Simulation summary

β polymorph of Ga$_2$O$_3$ (C2/m) with 9.5×10²⁰ cerium atoms per cm³ in place of 2.5% of its gallium atoms, periodic array of neutral dopants, site beside 6 O, at the undoped r2SCAN lattice, no spin-orbit coupling; LAK on r2SCAN geometries (remark: not checked against measurements; dopant states pin the Fermi level, so the carrier count is an estimate); mean energy of the minority-spin Ce f level in the conduction band (above the valence band edge): 6.16 eV; bottom of the minority-spin Ce f level in the conduction band (above the valence band edge): 5.87 eV; top of the minority-spin Ce f level in the conduction band (above the valence band edge): 6.80 eV; filling of the minority-spin Ce f level in the conduction band: 0.0 %; share on Ce of the minority-spin Ce f level in the conduction band: 78 %